Calculated properties

We ran HSE06 on ordered CdSi₀.₅Ge₀.₅P₂ (space group I4̄) (remark: doubtful: it includes the strain energy of another functional's geometry) and found that its E_mix (ref. CdGeP₂ and CdSiP₂, both I4̄2d) is -0.161 meV/atom.